First-principles data

ωB97M-V/SMD//B3LYP-D4 predicts that the second intermediate in the aqueous cleavage of the Si-O bond of Si(OH)2F-OSi(OH)3 (a cluster model of SiO2) by H2O2 (keeping its O-O bond) (3 further explicit waters, etchant at 1 mol/L, associative path; at this point: adduct) has a Wiberg bond order between the central Si and the leaving O of 0.41, a q_IAO(central Si) of 1.92 e and a q_IAO(leaving O) of -0.86 e.

ωB97M-V/SMD//B3LYP-D4 gives the intermediate in the aqueous cleavage of the Si-O bond of Si(CH3)3-OSiH3 (a cluster model of a low-k organosilicate) by HO2⁻ (keeping its O-O bond) (3 further explicit waters, etchant at 1 mol/L, associative path; at this point: adduct) a Wiberg bond order between the central Si and the leaving O of 0.44, a q_IAO(central Si) of 1.50 e and a q_IAO(leaving O) of -1.02 e.

ωB97M-V/SMD//B3LYP-D4 predicts that the second transition state in the aqueous cleavage of the Si-O bond of Si(OH)2F-OH by HF (3 further explicit waters, etchant at 1 mol/L, associative path; at this point: H transfer) has a Wiberg bond order between the central Si and the leaving O of 0.60, a q_IAO(central Si) of 1.96 e and a q_IAO(leaving O) of -0.81 e.

ωB97M-V/SMD//B3LYP-D4 predicts that the first TS on the Si–O cleavage pathway for water attack on the SiO2 model cluster Si(OSiH3)2F-OSiH3 in aqueous solution (3 further explicit waters, in pure water, associative path; at this point: Si-O forms) has a Wiberg bond order between the central Si and the leaving O of 0.71, a q_IAO(central Si) of 1.95 e, a q_IAO(leaving O) of -1.00 e and a Si-O WBO (bond being formed) of 0.19.

ωB97M-V/SMD//B3LYP-D4 gives the first transition state in the aqueous cleavage of the Si-O bond of Si(OH)3-OCH3 (a cluster model of deposited SiO2) by HF2⁻ (3 further explicit waters, etchant at 1 mol/L, associative path; at this point: Si-F forms and H transfer) a Wiberg bond order between the central Si and the leaving O of 0.61, a q_IAO(central Si) of 1.90 e, a q_IAO(leaving O) of -0.75 e and a Si-F WBO (bond being formed) of 0.25.

ωB97M-V/SMD//B3LYP-D4 predicts that the second intermediate in the aqueous cleavage of the Si-O bond of Si(OSiH3)(OH)2-OSiH3 (a cluster model of SiO2) by acid hydrolysis with H3O⁺ (3 further explicit waters, etchant at 1 mol/L, associative path; at this point: adduct) has a Wiberg bond order between the central Si and the leaving O of 0.38, a q_IAO(central Si) of 1.89 e and a q_IAO(leaving O) of -0.84 e.

ωB97M-V/SMD//B3LYP-D4 gives the third transition state in the aqueous cleavage of the Si-O bond of Si(OH)F2-OSiH3 (a cluster model of SiO2) by water (helped by NH4⁺) (3 further explicit waters, etchant at 1 mol/L, associative path; at this point: H transfer) a Wiberg bond order between the central Si and the leaving O of 0.42, a q_IAO(central Si) of 1.97 e and a q_IAO(leaving O) of -0.90 e.

ωB97M-V/SMD//B3LYP-D4 predicts that the second intermediate in the aqueous cleavage of the Si-O bond of SiF3-OSi(OH)3 (a cluster model of SiO2) by NH2O⁻ (3 further explicit waters, etchant at 1 mol/L, associative path; at this point: adduct) has a Wiberg bond order between the central Si and the leaving O of 0.53, a q_IAO(central Si) of 1.93 e and a q_IAO(leaving O) of -1.03 e.

ωB97M-V/SMD//B3LYP-D4 gives the third transition state in the aqueous cleavage of the Si-O bond of Si(OH)3-OSn(OH)3 (a cluster model of a silicate of Sn) by F⁻ (3 further explicit waters, etchant at 1 mol/L, associative path; at this point: Si-O breaks) a Wiberg bond order between the central Si and the leaving O of 0.23, a q_IAO(central Si) of 1.93 e and a q_IAO(leaving O) of -0.85 e.

ωB97M-V/SMD//B3LYP-D4 gives the first intermediate in the aqueous cleavage of the Si-O bond of Si(OSiH3)F2-OSiH3 (a cluster model of SiO2) by acid hydrolysis with H3O⁺ (3 further explicit waters, etchant at 1 mol/L, associative path; at this point: adduct) a Wiberg bond order between the central Si and the leaving O of 0.72, a q_IAO(central Si) of 1.99 e and a q_IAO(leaving O) of -1.02 e.

ωB97M-V/SMD//B3LYP-D4 gives the second saddle point along the reaction path for Si–O bond rupture by HCl in water-solvated Si(OSiH3)F2-OSiH3 (cluster model for SiO2) (3 further explicit waters, etchant at 1 mol/L, its parts already together, associative path; at this point: Si-Cl forms and H transfer) a Wiberg bond order between the central Si and the leaving O of 0.51, a q_IAO(central Si) of 1.86 e, a q_IAO(leaving O) of -0.92 e and a Si-Cl WBO (bond being formed) of 0.36.

ωB97M-V/SMD//B3LYP-D4 gives the intermediate in the aqueous cleavage of the Si-O bond of Si(OH)2F-OSiH3 (a cluster model of SiO2) by H3PO4 (3 further explicit waters, etchant at 1 mol/L, associative path; at this point: adduct) a Wiberg bond order between the central Si and the leaving O of 0.64, a q_IAO(central Si) of 1.92 e and a q_IAO(leaving O) of -1.00 e.

ωB97M-V/SMD//B3LYP-D4 gives the second intermediate in the aqueous cleavage of the Si-O bond of Si(OSiH3)F2-OSiH3 (a cluster model of SiO2) by two HF (3 further explicit waters, etchant at 1 mol/L, its parts already together, associative path; at this point: adduct) a Wiberg bond order between the central Si and the leaving O of 0.43, a q_IAO(central Si) of 2.03 e and a q_IAO(leaving O) of -0.85 e.

ωB97M-V/SMD//B3LYP-D4 gives the first transition state in the aqueous cleavage of the Si-O bond of SiF3-OSi(CH3)3 (a cluster model of a silylated oxide or low-k film) by H3PO4 (3 further explicit waters, etchant at 1 mol/L, associative path; at this point: Si-O forms) a Wiberg bond order between the central Si and the leaving O of 0.77, a q_IAO(central Si) of 2.06 e, a q_IAO(leaving O) of -1.00 e and a Si-O WBO (bond being formed) of 0.22.

ωB97M-V/SMD//B3LYP-D4 predicts that the first transition state in the aqueous cleavage of the Si-O bond of Si(CH3)2(OH)-OSi(OH)3 (a cluster model of a low-k organosilicate) by acid hydrolysis with H3O⁺ (3 further explicit waters, etchant at 1 mol/L, associative path; at this point: Si-O forms and H transfer) has a Wiberg bond order between the central Si and the leaving O of 0.47, a q_IAO(central Si) of 1.68 e, a q_IAO(leaving O) of -0.90 e and a Si-O WBO (bond being formed) of 0.23.

ωB97M-V/SMD//B3LYP-D4 gives the fourth intermediate in the aqueous cleavage of the Si-O bond of Si(NH2)2(OH)-OSiH3 (a cluster model of silicon oxynitride) by H3PO4 (3 further explicit waters, etchant at 1 mol/L, associative path; at this point: adduct) a Wiberg bond order between the central Si and the leaving O of 0.42, a q_IAO(central Si) of 1.78 e and a q_IAO(leaving O) of -0.85 e.

ωB97M-V/SMD//B3LYP-D4 predicts that the second transition state in the aqueous cleavage of the Si-O bond of Si(OSiH3)2F-OSiH3 (a cluster model of SiO2) by OH⁻ with N(CH3)4⁺ (3 further explicit waters, etchant at 1 mol/L, its parts already together, associative path; at this point: Si-O breaks) has a Wiberg bond order between the central Si and the leaving O of 0.19, a q_IAO(central Si) of 1.93 e and a q_IAO(leaving O) of -1.03 e.

ωB97M-V/SMD//B3LYP-D4 gives the transition state in the aqueous cleavage of the Si-O bond of Si(CH3)3-OSi(OH)3 (a cluster model of a silylated oxide or low-k film) by water (helped by H2SO4) (3 further explicit waters, etchant at 1 mol/L, its parts already together, direct path with no adduct; at this point: Si-O forms, Si-O breaks and H transfer) a Wiberg bond order between the central Si and the leaving O of 0.43, a q_IAO(central Si) of 1.52 e, a q_IAO(leaving O) of -0.84 e and a Si-O WBO (bond being formed) of 0.18.

ωB97M-V/SMD//B3LYP-D4 predicts that the second intermediate in the aqueous cleavage of the Si-O bond of SiF3-OSi(OH)3 (a cluster model of SiO2) by HF with HCl (3 further explicit waters, etchant at 1 mol/L, its parts already together, associative path; at this point: adduct) has a Wiberg bond order between the central Si and the leaving O of 0.53, a q_IAO(central Si) of 1.98 e and a q_IAO(leaving O) of -0.98 e.

ωB97M-V/SMD//B3LYP-D4 gives the first transition state in the aqueous cleavage of the Si-O bond of Si(CH3)(OH)2-OSiH3 (a cluster model of a low-k organosilicate) by H3PO4 (3 further explicit waters, etchant at 1 mol/L, associative path; at this point: Si-O forms) a Wiberg bond order between the central Si and the leaving O of 0.65, a q_IAO(central Si) of 1.80 e, a q_IAO(leaving O) of -1.03 e and a Si-O WBO (bond being formed) of 0.21.

ωB97M-V/SMD//B3LYP-D4 gives Si(CH3)3–OSi(OH)3 in aqueous solution (reactant state, dash marks the bond to be attacked) a Wiberg bond order between the central Si and the leaving O of 0.69, a q_IAO(central Si) of 1.60 e, a q_IAO(leaving O) of -1.01 e, an E(HOMO) of -10.325 eV and a LUMO energy level (E_LUMO, potentially a diffuse state) of 0.655 eV.

ωB97M-V/SMD//B3LYP-D4 gives aqueous Si(OH)-O at a corner of the prism Si6O9, on the edge between its two triangles, whose other corners bear H (reactant state, dash marks the bond to be attacked) a Wiberg bond order between the central Si and the leaving O of 0.71, a q_IAO(central Si) of 1.96 e, a q_IAO(leaving O) of -1.01 e, an E(HOMO) of -11.889 eV and a LUMO energy level (E_LUMO, potentially a diffuse state) of 0.736 eV.

ωB97M-V/SMD//B3LYP-D4 predicts that the second transition state in the aqueous cleavage of the Si-O bond of SiF3-OSi(OSiH3)3 (a cluster model of SiO2) by HF with H3O⁺ (3 further explicit waters, etchant at 1 mol/L, its parts already together, associative path; at this point: Si-O forms) has a Wiberg bond order between the central Si and the leaving O of 0.58, a q_IAO(central Si) of 2.04 e, a q_IAO(leaving O) of -0.97 e and a Si-O WBO (bond being formed) of 0.06.

ωB97M-V/SMD//B3LYP-D4 gives the first transition state in the aqueous cleavage of the Si-O bond of Si(OH)3-OSiH3 (a cluster model of SiO2) by acid hydrolysis with H3O⁺ (no further explicit waters, etchant at 1 mol/L, associative path; at this point: Si-O forms) a Wiberg bond order between the central Si and the leaving O of 0.50, a q_IAO(central Si) of 1.98 e, a q_IAO(leaving O) of -0.80 e and a Si-O WBO (bond being formed) of 0.05.

ωB97M-V/SMD//B3LYP-D4 predicts that the first transition state in the aqueous cleavage of the Si-O bond of Si(OH)3-OTi(OH)3 (a cluster model of a silicate of Ti) by OH⁻ (3 further explicit waters, etchant at 1 mol/L, associative path; at this point: Si-O forms and 2 H transfers) has a Wiberg bond order between the central Si and the leaving O of 0.69, a q_IAO(central Si) of 1.85 e, a q_IAO(leaving O) of -0.91 e and a Si-O WBO (bond being formed) of 0.51.

ωB97M-V/SMD//B3LYP-D4 gives the intermediate in the aqueous cleavage of the Si-O bond of Si(OSiH3)2(CH3)-OSiH3 (a cluster model of a low-k organosilicate) by HF (3 further explicit waters, etchant at 1 mol/L, associative path; at this point: adduct) a Wiberg bond order between the central Si and the leaving O of 0.47, a q_IAO(central Si) of 1.80 e, a q_IAO(leaving O) of -0.97 e and a Wiberg bond order of the new Si–F bond of 0.45.

ωB97M-V/SMD//B3LYP-D4 predicts that the fourth transition state in the aqueous cleavage of the Si-O bond of SiF3-OB(OH)2 (a cluster model of borosilicate glass) by water (3 further explicit waters, in pure water, associative path; at this point: Si-O breaks) has a Wiberg bond order between the central Si and the leaving O of 0.25, a q_IAO(central Si) of 2.05 e and a q_IAO(leaving O) of -0.72 e.

ωB97M-V/SMD//B3LYP-D4 gives the second intermediate in the aqueous cleavage of the Si-O bond of SiF3-OSiH3 (a cluster model of SiO2) by two HF (3 further explicit waters, etchant at 1 mol/L, its parts already together, associative path; at this point: adduct) a Wiberg bond order between the central Si and the leaving O of 0.37, a q_IAO(central Si) of 2.01 e and a q_IAO(leaving O) of -0.83 e.

ωB97M-V/SMD//B3LYP-D4 predicts that the fourth transition state in the aqueous cleavage of the Si-O bond of Si(OSiH3)3-OH (a cluster model of SiO2) by NH3 (3 further explicit waters, etchant at 1 mol/L, associative path; at this point: Si-O breaks) has a Wiberg bond order between the central Si and the leaving O of 0.15, a q_IAO(central Si) of 1.82 e and a q_IAO(leaving O) of -0.76 e.

ωB97M-V/SMD//B3LYP-D4 gives the third transition state in the aqueous cleavage of the Si-O bond of Si(NHSiH3)(OSiH3)(OH)-OSiH3 (a cluster model of silicon oxynitride) by acid hydrolysis with H3O⁺ (3 further explicit waters, etchant at 1 mol/L, associative path; at this point: H transfer) a Wiberg bond order between the central Si and the leaving O of 0.46, a q_IAO(central Si) of 1.85 e and a q_IAO(leaving O) of -0.90 e.

ωB97M-V/SMD//B3LYP-D4 predicts that the third transition state in the aqueous cleavage of the Si-O bond of Si(OH)3-OSiH3 (a cluster model of SiO2) by two HF (3 further explicit waters, etchant at 1 mol/L, its parts already together, associative path; at this point: Si-O breaks) has a Wiberg bond order between the central Si and the leaving O of 0.21, a q_IAO(central Si) of 1.96 e and a q_IAO(leaving O) of -0.88 e.

ωB97M-V/SMD//B3LYP-D4 gives the third transition state (TS3) on the pathway in which NH2O⁻ attacks Si(OSiH3)2(OH)-OSiH3 (a cluster representing SiO2) in water and cleaves its Si–O bond (3 further explicit waters, etchant at 1 mol/L, associative path; at this point: Si-O breaks and H transfer) a Wiberg bond order between the central Si and the leaving O of 0.56, a q_IAO(central Si) of 1.78 e and a q_IAO(leaving O) of -1.02 e.